First-principles data

Formula, System, Theory, Remark, r‡(H–C) for the reacting atoms [Å], r‡(Ru–O) for the reacting atoms [Å], r‡(O–H) for the reacting atoms [Å], r‡(Ru–C) for the reacting atoms [Å]
amorphous SiO₂ film surface with an areal OH density of 4.1/nm², "reaction O-H* + Ru(tmm)(CO)3 → O-Ru(CO)3(tmm·H)* (Ru(tmm)(CO)3 = tricarbonyl(trimethylenemethane)ruthenium) at a full inhibitor layer of 1,2,4-triazole (bound by triazole + OH* → C2H2N3* + H2O; 3.4 per nm²), lateral cell area: 1.45 nm²", r²SCAN+rVV10, an unconfirmed saddle; one patch of a glass that a learned potential made; the slab has a lower form, 1.31, 3.70, 1.51, 2.37